Calculated properties

With r²SCAN, we obtain for Zn4Ca3Ge4 [Immm] (wavelength: 920, thickness: 10) a yellowness b* of -4, a chroma C* of 4, a share of sunlight that a flat surface absorbs of 48 %, a transmittance of daylight through a film 10 nm thick of 14 %, a width of the hyperbolic range of photon energy of 0.12 eV and a contrast of the reflectance between polarisations at 920 nm of 4 points.
Calculations on a PtIrB(101) slab [Fdd2] with r²SCAN yield a surface energy of 1.72 J/m².
With an optimally tuned hybrid (PBE-based, with a spin-orbit correction), we obtain for CdAs2 (cadmium diarsenide) [I4122] a computed excess of the least direct gap over the band gap, by the optimally tuned hybrid of 0.56 eV.
Calculations on BiTbSe3 [R3m] with PBEsol, with the gap widened to HSE06's (remark: 4f levels left out) yield an electronic permittivity with the gap widened to HSE06's of 9.5 and a static permittivity with the gap widened to HSE06's of 28.5.
With r²SCAN+U, we obtain for MnFe2O4 (manganous ferrite) [Imma] a net moment of 0.71 μB per atom. In experiments on MnFe2O4 (spinel, Fd-3m), the saturation moment per atom is 0.657 μB (approximate).
With r²SCAN, we obtain for ordered TiSb0.5P0.5 [P63/mmc] a computed band gap of 0.00 eV.
Calculations on Os6La4O19 [I23] with r²SCAN yield an energy of formation of -2.09 eV per atom.
With r²SCAN, we obtain for the (101) face of Ni2Si (dinickel silicide) [I4/mmm] (spin-restricted) a work function of 4.54 eV. Measurements on Ni2Si (Pnma) find a work function of 4.94 eV.
Calculations on TlGeF3 [P1] with r²SCAN yield an energy of formation of -2.13 eV per atom.
With r²SCAN, we obtain for TlMgPr [P-62m] (remark: 4f levels left out) a computed band gap of 0.00 eV.
With r²SCAN with the coupling to phonons, we obtain for CaGaN [P4/nmm] a Sommerfeld coefficient γ in r2SCAN, with any correction for spin-orbit coupling of 1.27 mJ/(mol K²).
With r²SCAN, we obtain for AlSc2Si2 [P4/mbm] a volume of 17.3 Å³ per atom.
With r²SCAN, we obtain for YAuIn2 [I4/mmm] a bulk modulus of 73 GPa.
Calculations on Ir4Ca3Ge4 [I-43m] with r²SCAN yield an energy of formation of -0.75 eV per atom.
Calculations on α-gallium sesquioxide [R-3c] with HSE06 with independent particles yield a Abbe number on HSE06's bands of 51.2, an electronic permittivity by independent particles on HSE06's bands of 3.56 and an absorption coefficient at 193 nm on HSE06's bands of 14.28 per μm. As measured, Ga2O3 (R-3c) has an electronic permittivity of 3.69 (α, corundum).
Calculations on BiMnS2Cl [Pnma] with Boltzmann equation in r²SCAN (remark: without scattering by spins) yield a ratio of the lattice thermal conductivity in r2SCAN at 300 K in the best direction to that in the worst of 2.21, a lattice thermal conductivity in r2SCAN at 300 K in the worst direction of 0.92 W/(m K) and a mean lattice thermal conductivity at 300 K by the Boltzmann equation in r2SCAN of 1.39 W/(m K).
Calculations on a La3As2O(100) slab [Pnma] with r²SCAN+rVV10 yield a work function of 3.18 eV.
Calculations on HgAg2GeTe2S2 [C2] with r²SCAN yield a density of 6.10 g/cm³, an energy above competing phases of 54 meV/atom and a cohesive energy of 2.75 eV/atom.
Calculations on BiAl(BO3)2 [C2] with HSE06 with spin-orbit coupling where it matters, at 300 K yield a density-of-states mass of the electrons in HSE06 of 1.63 mₑ.
Calculations on BaPo [Fm-3m] with HSE06, with r²SCAN's spin-orbit correction yield a computed band gap in the photodiode of 1.34 eV.
Calculations on an ordered Mg0.25Cd0.75Se(331) slab [P-43m] with r²SCAN yield a surface energy of 0.53 J/m².
Calculations on hexagonal Pd2Ge [P-62m] with r²SCAN+rVV10 yield an energy of formation of -0.54 eV per atom.
With r²SCAN, we obtain for A15 BiNb3 a volume of 19.2 Å³ per atom.
With r²SCANh, we obtain for SnDy2S5 [Pbam] (remark: 4f moments left out) a net moment of 0.00 μB per atom.
Calculations on MgMoN2 [P63/mmc] with r²SCAN yield a computed band gap of 0.83 eV.
Calculations on Ga2Ru [Fddd] (temperature: 600, bands: hse06, carriers: holes, doping: 19) with strained cells' levels (r²SCAN, without spin-orbit coupling) yield a holes' deformation potential of 3.5 eV.
With phonons at Γ and the response to a field (r²SCAN), we obtain for GaZnAgSe3 [C2221] (temperature: 600, bands: hse06, carriers: electrons, doping: 19) a static permittivity, as AMSET was given it of 10.3 and a polar phonon's effective energy of 28 meV.
With HSE, we obtain for GeMoO4 [Cmmm] (temperature: 300) (remark: without scattering by spins) a lattice thermal conductivity in its best direction at 300 K by the Boltzmann equation in HSE06 of 23.79 W/(m K), a mean lattice thermal conductivity with one isotope of each element at 300 K by the Boltzmann equation in HSE06 of 20.01 W/(m K), a lattice thermal conductivity along a at 300 K by the Boltzmann equation in HSE06 of 23.79 W/(m K), a lattice thermal conductivity along b at 300 K by the Boltzmann equation in HSE06 of 15.59 W/(m K) and a lattice thermal conductivity along c at 300 K by the Boltzmann equation in HSE06 of 18.77 W/(m K).
With rev-vdW-DF2, we obtain for BeHg3S4 [I-42m] a density of 6.81 g/cm³ and an energy above competing phases of 51 meV/atom.
With PBEsol, with the gap widened to HSE06's, we obtain for BeDyCsTe3 [Cmcm] (remark: 4f levels left out) an electronic permittivity with the gap widened to HSE06's of 5.9 and a static permittivity with the gap widened to HSE06's of 13.3.
Calculations on thortveitite-type indium digermanate (spin-restricted) with r²SCAN yield a density of 5.65 g/cm³ and a cohesive energy of 4.75 eV/atom.
With r²SCAN, we obtain for AlZnAsS [R3m] a lattice thermal conductivity in its best direction at 300 K by the Boltzmann equation in r2SCAN of 17.56 W/(m K) and a rise in the lattice thermal conductivity in r2SCAN at 300 K with one isotope of each element of 3.14 %.